[PET-OMAD-S (machine-learned potential)] In8P3Sb5 (P3m1, trigonal): formation energy = -0.07 eV/atom
[OFR2] Pt6Sc2B (Fm-3m, cubic): formation energy = -0.96 eV/atom
[HSE06] InCuPd4 (F-43m, cubic) (remark: doubtful: it includes the strain energy of another functional's geometry): formation energy = -0.11 eV/atom
[HSE06] Y4CaBaO8 (F-43m, cubic): formation energy = -3.50 eV/atom